Calculated properties

With DFT (LDA), we obtain for a (11$\bar{2}$0) slab of CSi$_{7}$ [R3m] (9.1 Å thick film) a mean density of states in a window of roughly ±0.2 eV centred on E$_{F}$ of 0.250 states/eV per atom. With DFT-PBEsol, we obtain for a (001) slab of N$_{2}$NbTi [I4$_{1}$/amd] (10.7 Å thick film) a mean density of states in a window of roughly ±0.2 eV centred on E$_{F}$ of 0.428 states/eV per atom. Calculations on the (100) surface of Fe3Ni2 [C2/m] (5.7 Å film) with DFT-PBEsol yield a mean density of states in a window of roughly ±0.2 eV centred on E$_{F}$ of 1.118 states/eV per atom, a spin polarization P close to the Fermi level of -58.59 % and a highest spin moment of any atom of 2.622 μ_B. With DFT-r2SCAN, we obtain for BIn$_{2}$Sb$_{3}$ [Imm2] a mean density of states in a window of roughly ±0.2 eV centred on E$_{F}$ of 0.053 states/eV per atom. Calculations on Al$_{2}$CuTi [P4/mmm] with DFT-PBE yield a mean density of states in a window of roughly ±0.2 eV centred on E$_{F}$ of 0.546 states/eV per atom and a Fermi velocity averaged over the Fermi surface of 3.761 10⁵ m/s. With DFT-PBE, we obtain for a (001) slab of B19 MoPt (14.7 Å thick film) a mean density of states in a window of roughly ±0.2 eV centred on E$_{F}$ of 0.837 states/eV per atom. Calculations on a (0001)-cut slab of MgO (thickness ~11 Å, Ni replacing the outermost Mg atoms) with DFT-PBE yield a mean density of states in a window of roughly ±0.2 eV centred on E$_{F}$ of 0.374 states/eV per atom and a highest spin moment of any atom of 1.527 μ_B. Calculations on YCu [Pm-3m] with DFT (LDA) yield a mean density of states in a window of roughly ±0.2 eV centred on E$_{F}$ of 0.586 states/eV per atom and a Fermi velocity averaged over the Fermi surface of 5.806 10⁵ m/s.